Simulation summary

With r2SCAN+rVV10, we obtain for the added Ga atom (originally bonded to 6 F) carrying 3 Br (the surface has 3 F fewer) on GaF₃(011̄2) + 1 GaF₃ unit (2.01 nm² surface cell) a Bader partial charge on the gallium atom of 1.70 e, a combined Bader charge of the ligands of -1.30 e, a displacement of the Ga atom toward the vacuum of 0.44 Å, a shortest bond distance from the Ga atom to the surface of 1.90 Å and a remaining surface coordination of the Ga atom, ligands excluded of 2.